Calculated properties

Calculations on 4-atom Mg cluster on the Ag(111) surface (most stable three-dimensional or standing geometry) with r2SCAN+rVV10 yield a minimum Mg–Mg distance within the cluster of 3.01 Å, a shortest interatomic distance to Ag in the surface of 2.69 Å, a net Bader charge of the cluster of 2.52 e, a Σm_Hirshfeld over the cluster atoms (spin only) of 0.0 μ_B and a cluster–support adhesion energy, E_adh (gas-phase cluster fixed in the adsorbed geometry as reference, positive for binding) of 4.21 eV.

With r2SCAN+rVV10, we obtain for a 3-atom Mg cluster on bare NiSi(010) (Pnma setting, b the shortest axis) (lowest-energy structure lying parallel to the surface) (remark: the thin slab distorts; the surface is metastable, as it has a lower form) a minimum Mg–Mg distance within the cluster of 3.18 Å, a shortest interatomic distance to Ni in the surface of 2.51 Å, a net Bader charge of the cluster of 4.35 e, a Σm_Hirshfeld over the cluster atoms (spin only) of 0.0 μ_B and a cluster–support adhesion energy, E_adh (gas-phase cluster fixed in the adsorbed geometry as reference, positive for binding) of 7.68 eV.

With PBEsol, we obtain for Mg_2/β-Mo2N(001) (bare surface) (lowest-energy structure lying parallel to the surface) a minimum Mg–Mg distance within the cluster of 3.09 Å, a shortest interatomic distance to N in the surface of 2.10 Å, a net Bader charge of the cluster of 1.86 e, a Σm_Hirshfeld over the cluster atoms (spin only) of 0.0 μ_B and a cluster–support adhesion energy, E_adh (gas-phase cluster fixed in the adsorbed geometry as reference, positive for binding) of 3.80 eV.

Calculations on a 2-atom Mg cluster on monolayer MoTe2 (lowest flat-lying form) with r2SCAN+rVV10 yield a minimum Mg–Mg distance within the cluster of 3.10 Å, a shortest interatomic distance to Te in the surface of 3.15 Å, a net Bader charge of the cluster of 1.07 e, a Σm_Hirshfeld over the cluster atoms (spin only) of 0.0 μ_B and a cluster–support adhesion energy, E_adh (gas-phase cluster fixed in the adsorbed geometry as reference, positive for binding) of 1.00 eV.